Simulation summary

We ran HSE on Be on Ga's site next to Zr on Ga's site in β-Ga2O3 [C2/m] and found that its binding energy of the complex for Fermi level at the host's own trapped hole's level (positive if bound) is -0.21 eV, its binding energy of the complex for Fermi level in the middle of the gap (positive if bound) is 0.62 eV, its binding energy of the complex for Fermi level at the conduction band minimum (positive if bound) is 0.62 eV and its binding energy of the complex for neutral pair from neutral constituents (positive if bound) is 3.61 eV.
When C on Ga's site next to O on N's site in wurtzite GaN [P63mc] is calculated with HSE, the binding energy of the complex for (C$_\text{Ga}$-O$_\text{N}$)$^{2+}$ formed from C$_\text{Ga}^{1+}$ + O$_\text{N}^{1+}$ (positive if bound) is 0.65 eV and the binding energy of the complex for (C$_\text{Ga}$-O$_\text{N}$)$^{1+}$ formed from C$_\text{Ga}^{1+}$ + O$_\text{N}^{1+}$ + e⁻ (positive if bound) is 1.32 eV.
We ran HSE on the Pt–Ga complex (PtSi–GaSi) in Si-I and found that its binding energy of the complex for Fermi level at the valence band maximum (positive if bound) is 1.15 eV, its binding energy of the complex for Fermi level in the middle of the gap (positive if bound) is 0.57 eV, its binding energy of the complex for Fermi level at the conduction band minimum (positive if bound) is 0.07 eV and its binding energy of the complex for neutral pair from neutral constituents (positive if bound) is 1.14 eV.
When the H–In complex (H$_\text{i}$–In$_\text{Hf}$) in monoclinic HfO$_2$ is calculated with r²SCAN, the binding energy of the complex for (In$_\text{Hf}$-H$_\text{i}$)$^{0}$ formed from In$_\text{Hf}^{1-}$ + H$_\text{i}^{1+}$ (positive if bound) is 0.47 eV and the binding energy of the complex for (In$_\text{Hf}$-H$_\text{i}$)$^{2-}$ formed from In$_\text{Hf}^{1-}$ + H$_\text{i}^{1-}$ (positive if bound) is -0.13 eV.
We ran HSE on the F–F complex (FO–FO) in sinoite (Si$_2$N$_2$O) and found that its binding energy of the complex for Fermi level at the valence band maximum (positive if bound) is -0.47 eV, its binding energy of the complex for Fermi level in the middle of the gap (positive if bound) is -0.45 eV and its binding energy of the complex for Fermi level at the conduction band minimum (positive if bound) is -0.48 eV.
When the Ge–F complex (GeIn–FO) in bixbyite In$_2$O$_3$ is calculated with PBE0, the binding energy of the complex for (F$_\text{O}$-Ge$_\text{In}$)$^{2+}$ formed from F$_\text{O}^{1+}$ + Ge$_\text{In}^{1+}$ (positive if bound) is -0.22 eV.
When the Sn–Hf complex (SnSi–HfSi) in alpha-quartz SiO$_2$ [P3$_2$21, no. 154] is calculated with HSE, the binding energy of the complex for neutral pair from neutral constituents (positive if bound) is -0.23 eV.
We ran r²SCAN on the P–P complex (PTe–PTe) in zinc-blende CdTe [F$\bar{4}$3m, no. 216] and found that its binding energy of the complex for (P$_\text{Te}$-P$_\text{Te}$)$^{2-}$ formed from P$_\text{Te}^{1-}$ + P$_\text{Te}^{1-}$ (positive if bound) is -0.32 eV.